First-principles data

* Cu2ZnCl4 (I-42m, tetragonal): PBEsol atomic volume 21.0 Å³/atom
* CsKIn2O2 (P1, triclinic): MACE-MPA-0 (machine-learned potential) atomic volume 27.6 Å³/atom